Computed values

Task: estimate the r²SCAN+U result for KSn<sub>2</sub>MoF<sub>8</sub> (space group P-1).
Answer: magnetic moment on the molybdenum atom 1.75 μ_B